Simulation summary

According to HSE06-D3(BJ)//r2SCAN+rVV10 with a CCSD(T) cluster correction, the etch step (*N)2(*NH)SiH + HF(g) → (*N)2SiHF···*NH2 (HF adding across the Si-N back bond (to *NH)) on β-Si3N4(0001) (NH2: 6.0 nm⁻², NH: 6.0 nm⁻²) (periodic slab with a lateral area of 1.50 nm²) (remark: r2SCAN+rVV10 missed its lab check on barriers; a higher saddle may lie on the way) has an energy barrier from the adsorbed reactants to the transition state of 1.30 eV, a transition-state energy relative to the separated reactants of 0.62 eV and a reverse barrier of 0.47 eV.